Computed values

## NaAgF2 [R-3m], (010) surface, 9.8 Å film
HSE06 results
electron affinity: 2.94 eV

## HfCoSi2 [#63], (0 0 1) surface plane, 3.9 Å thick
r²SCAN results
mean distance to the nearest neighbour: 2.424 Å
distance between the film's outermost nuclei: 2.287 Å
shortest distance between two atoms: 2.282 Å